DFT results

1. rhombohedral ZnInGaO4 (indium gallium zinc oxide) [R3m, No. 160], Au_Zn defect, ordered model, q = +1, n_def = 1×10²⁰ cm⁻³, without phonon-carrier scattering: r2SCAN + T-matrix and Boltzmann transport (remark: this method missed its lab check on dopants that give free carriers; the defect's scattering is probably a little low; the real, disordered material conducts heat much less well) lattice thermal conductivity at 300 K (along c) 13.8 W/(m K)
2. zincblende silicon carbide, Co_Si defect, uncharged, spin moment 1 μ_B per defect, 1e20 defects per cm³: PBEsol (partly with r2SCAN force constants) + T-matrix and Boltzmann transport (remark: the same calculation in r2SCAN missed its lab check; leaves out scattering by the defect's spin or reorientation; rough, as its spin state depends on the k-points; rough, as an atom is too loosely held to be harmonic) lattice thermal conductivity at 300 K (with only the defect's mass change) 292 W/(m K), lattice thermal conductivity at 300 K (with only the defect's force-constant change) 107 W/(m K)
3. α-gallium oxide, Mn_Ga defect, orientation-averaged, defect charge +1, spin moment 3 μ_B, concentration 1·10²⁰ cm⁻³, neglecting scattering by free electrons and holes: r2SCAN + T-matrix and Boltzmann transport (remark: this method missed its lab check on dopants that give free carriers; the defect's scattering is probably a little low; leaves out scattering by the defect's spin or reorientation) lattice thermal conductivity at 300 K (free paths limited by boundaries to 20 nm) 5.77 W/(m K), lattice thermal conductivity at 300 K (free paths limited by boundaries to 100 nm) 8.94 W/(m K), lattice thermal conductivity at 300 K (free paths limited by boundaries to 1000 nm) 13.2 W/(m K)
4. B4 zinc oxide, Br_O defect, defects of charge +1 at 1×10²⁰ cm⁻³, no scattering by free electrons or holes, mean over crystal directions: HSE06 (partly with r2SCAN force constants) + T-matrix and Boltzmann transport (remark: the same calculation in r2SCAN missed its lab check on dopants that give free carriers; the defect's scattering is probably a little low) lattice thermal conductivity at 300 K (with only the defect's force-constant change) 39.8 W/(m K)
5. zincblende zinc telluride, As_Te defect, defect charge -1, concentration 1e20 cm⁻³, carrier-phonon scattering not included: PBEsol (partly with r2SCAN force constants) + T-matrix and Boltzmann transport (remark: the same calculation in r2SCAN missed its lab check on dopants that give free carriers; the defect's scattering is probably a little low) lattice thermal conductivity at 300 K (with only the defect's force-constant change) 20.5 W/(m K)